tetragonal BaSrIn [#107]; DFT-r2SCAN; worst-axis ρ0λ: 42.0 ×10⁻¹⁶ Ω m²; transport spin polarization Pt: 5 %
Li4Mn2Ti3V3O16 [P1]; r²SCAN+U; calculated energy band gap: 1.18 eV